Calculated properties

LAK ΔSCF on r²SCAN geometries predicts that a Zn atom (neighbours O at 1.91, 2.02, 2.14 and 2.22 Å; H at 1.76 Å; nearest metal Zn at 2.72 Å; 1.76 Å from the defect) at interstitial H (charge -1; as H on metal; nearest metals Zn at 1.8 Å, In at 1.9 Å, Zn at 3.0 Å, Zn at 3.1 Å and In at 3.2 Å) in amorphous oxide with a metal composition of In:Ga:Zn = 4:2:3 (remark: not checked against measurements; a learned potential made the glass; usually not the lowest form at this charge; without the cell's charged background, about 0.2 eV higher per unit of positive charge) has a core-level Zn 2p binding-energy shift (relative to its element's mean in the defect-free film) of -0.39 eV.